Within r2SCAN, an O atom (neighbours Zn at 1.89 Å (which has 4 O), Zn at 1.91 Å (3 O), In at 2.07 Å (5 O); 2.46 Å from the defect) at an O vacancy (charge 0; the missing O was bonded to 1 In, 1 Ga and 1 Zn; nearest metals In at 1.4 Å, Ga at 1.6 Å, Zn at 2.3 Å, Zn at 2.8 Å and Zn at 3.0 Å) in amorphous InGaZnO4 (a-InGaZnO4) (remark: such values missed their lab check; a learned potential made the glass) is found to have a quadrupole coupling C_Q of ¹⁷O of 3.75 MHz and a field-gradient asymmetry η of 0.35.